Computed values

clean (0001) surface of ruthenium, tetrakis(dimethylamido)titanium adsorbed on a full inhibitor layer of acetylacetone (enol) (bound by Hacac → C5H7O2* + ½ H2; 2.5 per nm²), less one molecule per cell,, A = 1.57 nm² per cell by transition-state theory on r2SCAN+rVV10 (remark: not checked against measurements; with estimated vibrations) → Arrhenius activation energy of molecular desorption (250 °C) 0.88 eV, log10 of the prefactor of molecular desorption in s⁻¹ (250 °C) 18.8, log10 of the rate constant of molecular desorption in s⁻¹ (150 °C) 8.3, log10 of the rate constant of molecular desorption in s⁻¹ (250 °C) 10.3, log10 of the rate constant of molecular desorption in s⁻¹ (350 °C) 11.7
SiOCH-like methylated a-SiO$_2$ (2.8 Si-CH$_3$/nm², 1.4 OH/nm²) after MoOF$_4$ has reacted with surface O-H to give surface O-MoOF$_3$ and release HF, reaction MoOF3* + H2 → MoHOF2* + HF, A = 1.45 nm² per cell by rev-vdW-DF2//r2SCAN+rVV10 (remark: not checked against measurements; one patch of a glass that a learned potential made; the reference surface relaxed to a lower form; the slab may have a lower form) → activation barrier (from the adsorbed state) 1.52 eV, transition-state energy (relative to the separated reactants) 1.41 eV, reaction energy (from the separated reactants to the adsorbed products) 0.67 eV, reaction energy (from the separated reactants to the separated products) 1.22 eV, desorption energy of the gaseous product 0.56 eV
Pt(111), with a quarter layer of O in fcc hollows (2×2), band of the antisymmetric Pt-O stretch of O bonded to three Pt (8 modes per cell), in-plane cell area of 1.1 nm² by r2SCAN+rVV10 (remark: such values missed their lab check in r2SCAN+rVV10) → harmonic wavenumber (intensity-weighted mean) 431 cm-1
isolated Ag⁰–Ag⁰ atom pair, classical trajectories on the repulsive branch of the lowest potential curve found, at the stated c.m. energy by scalar-relativistic CCSD(T) (remark: not checked against measurements) → momentum-transfer cross section (at 100 eV) 5.27 Å²
low-density amorphous InGaZnO$_4$ (mass density 5.24 g/cm³) containing an Cl_i defect, charge -1, as a chloride ion, with Cl bonded to Zn at 2.31 Å, Zn at 2.36 Å by DFT (r2SCAN) (remark: a learned potential made the glass) → highest harmonic wavenumber of the defect's atoms, with the host held 264 cm-1, Bader charge of that Cl -0.66 e
wurtzite-type GaN with lanthanum substituted on 33.3% of the cation sites, single-domain (0001) epitaxial film, 0% biaxial strain, alloy modeled by one Ga$_{32}$La$_{16}$N$_{48}$ SQS by r2SCAN+rVV10 (remark: not checked against measurements) → piezoelectric constant e33 1.05 C/m², piezoelectric constant e31 -1.02 C/m², piezoelectric constant e15 -0.76 C/m², piezoelectric constant e31,f of a clamped film -1.52 C/m²
C15 ScAl2 (Fd-3m) by r2SCAN+rVV10//rev-vdW-DF2 (remark: counts from a magnetic state of an element, which rev-vdW-DF2 finds nonmagnetic) → formation energy -0.55 eV/atom; vs experiment: formation enthalpy = -141.6 kJ/mol (reaction calorimetry)
CH$_2$NC* dissociation to CHNC* + H* at the (0001) surface of cobalt by RPBE//rev-vdW-DF2 (remark: not checked against measurements) → reaction energy (each species adsorbed separately) 0.32 eV
elementary step CH$_3$N(CH$_3$)CH$_2$CHN(CH$_3$)CH$_3$* → CH$_3$N(CH$_3$)CH$_2$CN(CH$_3$)CH$_3$* + H* at the Al/Ni-terminated (110) surface of NiAl by harmonic transition-state theory on RPBE//rev-vdW-DF2 → log10 of the forward rate constant in s⁻¹ (200 °C) 3.3, log10 of the forward rate constant in s⁻¹ (300 °C) 5.0, log10 of the forward rate constant in s⁻¹ (400 °C) 6.3, log10 of the backward rate constant in s⁻¹ (300 °C, per site at unit coverages) 7.1
gas-phase dissociation Ge(OMe)4 → Ge(OMe)3 + OCH3 by B2GP-PLYP-D3(BJ)//ωB97X-D3(BJ) (remark: not checked against measurements) → bond dissociation energy at 0 K 3.92 eV
In-Zn-O in the amorphous phase (In:Zn at. ratio 1:2), O atom (bonded to 2 In and 2 Zn; 3.37 Å from the defect) at an O vacancy (charge 0; the missing O was bonded to 2 In and 2 Zn; nearest metals In at 1.5 Å, Zn at 1.9 Å, In at 2.6 Å, Zn at 3.0 Å and Zn at 3.0 Å) by DFT (r2SCAN) (remark: not checked against measurements; a learned potential made the glass; with the core hole its sign may differ) → initial-state O 1s binding-energy shift (relative to its element's mean in the defect-free film) 0.37 eV, initial-state O 1s binding-energy shift (relative to the same atom without the defect) 0.24 eV
subsurface O_i in MoSi$_2$(112) (tetragonal, Si termination), adsorbate density 4.8 O nm⁻² (4/cell), lowest-energy subsurface position of the weakest-bound atom for depths down to 2.15 Å, remaining adsorbates on the surface by rev-vdW-DF2 (remark: this method missed its lab check on pure metals) → energy relative to O on the surface 2.18 eV
gas-phase dissociative ionization e⁻ + SnMe2(NH2)2 → SnMe2(NH2)⁺ + NH2 + 2 e⁻ by CCSD(T)//ωB97X-D3(BJ) (remark: not checked against measurements) → thermochemical threshold energy at 0 K 9.48 eV
adsorbed CH$_3$C(C)(CH$_2$)NH$_2$ on β-phase Mo$_2$N(001) with a mixed Mo–N termination by rev-vdW-DF2 → shortest bond from adsorbate C to surface Mo 2.15 Å, shortest bond from adsorbate N to surface Mo 2.24 Å, longest C-C bond length within the adsorbate 1.54 Å, C-N bond length within the adsorbate 1.51 Å
AlAs, interstitial B atom, using elemental reference phases for the atomic chemical potentials by hybrid DFT (HSE06) (remark: a lower state may be missing; not checked against measurements) → formation energy with Fermi level in mid gap 4.41 eV, most stable charge with Fermi level in mid gap 1 e, formation energy with Fermi level at valence band top (charge +1) 3.37 eV, formation energy with Fermi level at valence band top (charge 0) 4.73 eV, formation energy with Fermi level at valence band top (charge -1) 6.20 eV
CH2CHCHCCH2 adsorbed on Si-terminated PtSi(011) (axes b < a < c) by RPBE//rev-vdW-DF2 (remark: the same calculation in rev-vdW-DF2 missed its lab check) → adsorption energy (negative if bound) -2.00 eV, formation energy (against CH4(g) and H2(g)) 5.55 eV
Si-N hydrolysis of Si(OSiH$_3$)$_2$(OH)-NHSiH$_3$ (SiON cluster model) by H2O(l), 3 additional explicit water molecules, pure water, associative mechanism by B3LYP-D4/C-PCM (remark: this method missed its lab check; ωB97M-V's Si-N barriers are far below those from measured etch rates) → Gibbs energy rise at 25 °C (between the two points that set ωB97M-V's barrier) 89.4 kJ/mol
perovskite SrTiO$_3$:Ba (3 Ba_Sr per 4 f.u.), lowest arrangement found, (001) film clamped to the lattice of SrVO3, space group P4mm, pseudocubic axes a ≤ b by DFT (LDA) (remark: not checked against measurements; functionals give different forms of the perovskite cell; for one orientation of the dopants; omits the quantum motion that keeps real SrTiO3 non-polar; includes local shifts around the defects) → mean polar displacement of Ti along a 0.000 Å, mean polar displacement of Ti along b 0.000 Å, mean polar displacement of Ti along c 0.247 Å
Mo (Im$\bar{3}$m), Al dissolved by optB86b-vdW on r2SCAN geometries (remark: the same calculation in r2SCAN missed its lab check on differences between solutes) → equilibrium activation energy of diffusion by vacancies, from its most stable site 4.16 eV
one molybdenum adatom on a 1×1 commensurate cobalt overlayer two atomic layers thick on Cu(111) by RPBE (remark: not checked against measurements; the added element's arrangement is assumed) → hopping diffusion barrier in the easiest direction 0.363 eV
amorphous InGaZn$_4$O$_7$ capped with amorphous HfO$_2$, O atom (bonded to 1 Ga at 1.81 Å and 3 Zn at 2.02 to 2.07 Å; 6.9 Å into the amorphous InGaZn4O7 from the interface) in a stack by PBEsol ΔSCF on HSE06 geometries (remark: atoms' shifts narrowly missed their lab check; one small model of the interface) → core-level O 1s binding-energy shift (relative to the mean line inside the amorphous InGaZn4O7) 0.51 eV, initial-state part of the O 1s shift (relative to the mean line inside the amorphous InGaZn4O7) 0.30 eV, final-state (screening) part of the O 1s shift (relative to the mean line inside the amorphous InGaZn4O7) 0.21 eV
interstitial F at the Σ9 (221)[1-10] symmetric tilt grain boundary in fluorite CoSi2, one solute atom per 1.27 nm² by DFT (r2SCAN) (remark: not checked against measurements) → segregation energy from an interstitial site in bulk CoSi2 (negative if bound) (most stable site) -1.56 eV
TiO(C$_2$O$_4$)(OH)$_2$²⁻ (aq), distorted square pyramidal, singlet, ligand bound by 2 carboxyl O; ligand, in any protonation state: oxalate by ωB97M-V/SMD//B3LYP-D4 with no outer waters → HOMO energy -9.718 eV, LUMO energy (may be a diffuse state) 0.896 eV, continuum solvation energy -813.4 kJ/mol, dipole moment (about the center of mass) 3.66 D
Si on C's site near the interface of SiO2 on the polar faces of 4H-SiC, 0.4 Å into the 4H-SiC from interface 2, the C face, (000-1), of 4H-SiC against SiO2, at a site bonded to 4 Si by HISS (remark: one site in one model; shallow levels aren't counted) → stable charge with the Fermi level at the VBM of 4H-SiC 1 e, stable charge with the Fermi level at the CBM of 4H-SiC 0.00 e
pair of neutral Sc and Bi atoms in vacuum, classical trajectories on the repulsive branch of the lowest potential curve found, at the stated c.m. energy by scalar-relativistic ωB97M-V (remark: not checked against measurements) → momentum-transfer cross section (at 100 eV) 5.16 Å², momentum-transfer cross section (at 300 eV) 3.11 Å², momentum-transfer cross section (at 1000 eV) 1.65 Å², momentum-transfer cross section (at 3000 eV) 0.864 Å²
Si(110) with each topmost Si atom capped by a single H, band of the rock of CH3 bonded to Si (mixed with the antisymmetric Si-C stretch of CH3 bonded to Si; the 2nd highest in wavenumber of 3 such; 2 modes per cell) at the reacting site after the step Si-H* + SiMe3(NMe2) → Si-SiMe3* + HNMe2, in-plane cell area of 1.3 nm² by rev-vdW-DF2 (remark: not checked against measurements; the product may have lower forms) → infrared intensity (per cell, field normal to the surface) 0.1 km/mol
(100) surface of non-polar orthorhombic (Pbcn) Hf0.5Zr0.5O2, with water at a chemical potential of -1.0 eV from a free molecule's energy at 0 K, lowest termination found by r2SCAN+rVV10 (remark: not checked against measurements) → water coverage 6.7 H2O per nm²
O vacancy near the amorphous SiO$_2$/amorphous InGaZnO$_4$ interface (model 2), 1.8 Å into the amorphous SiO2 from interface 1, total charge 0, reaction: Si-Si + NH3 → Si-NH2 + H-Si by r2SCAN+rVV10 + transition-state theory with a kT/h prefactor (remark: one path at one site in one model; may include a change elsewhere in the stack; more than one step, with one saddle converged; not checked against measurements) → log10 of the zero-point-corrected forward rate per second (at 125 °C) 6.9, log10 of the zero-point-corrected forward rate per second (at 400 °C) 9.6, log10 of the zero-point-corrected reverse rate per second (at 125 °C) -21.3, log10 of the zero-point-corrected reverse rate per second (at 400 °C) -7.1
Al$_2$O$_3$ film on the Ga-terminated GaAs(001) substrate, Al atom (bonded to 6 O at 1.80 to 2.19 Å; 2.0 Å into the amorphous Al2O3 from the interface) in a stack by HSE06 ΔSCF (remark: atoms' shifts narrowly missed their lab check; one small model of the interface; the frozen core made Al's shifts 12% off in test molecules) → core-level Al 2p binding-energy shift (relative to the mean line inside the amorphous Al2O3) -1.02 eV
wurtzite-type Al$_{0.83}$Sc$_{0.17}$N with indium substituted on 4.17% of the cation sites, fully relaxed Al$_{38}$Sc$_8$In$_2$N$_{48}$ supercell, one special quasi-random structure by DFT (LDA) → static permittivity perpendicular to c (at fixed strain) 9.12, static permittivity along c (at fixed strain) 11.35
amorphous Al2O3 with 7.2 OH per nm², reaction acetone → acetone* (bound by its C and its O), 1.11 nm² cell, gas at 10 Pa by transition-state theory on optB88-vdW//r2SCAN+rVV10 (remark: r2SCAN+rVV10 missed its lab check on sticking probabilities; a lower path may exist; one patch of a glass that a learned potential made; the slab has a lower form) → log10 of the reverse rate constant in s⁻¹ (250 °C) 6.8
monoclinic ZrO2 (P21/c), Ca on Zr's site, in its lowest form at each charge by DFT (r2SCAN) (remark: a doubtful state; not checked against measurements) → relaxation volume (charge 0) 5.3 Å³, slope of the formation energy with tensile biaxial strain in the (001) plane (charge 0) -118 meV/%, slope of the formation energy with tensile strain under uniaxial stress along [100] (charge 0) -42 meV/%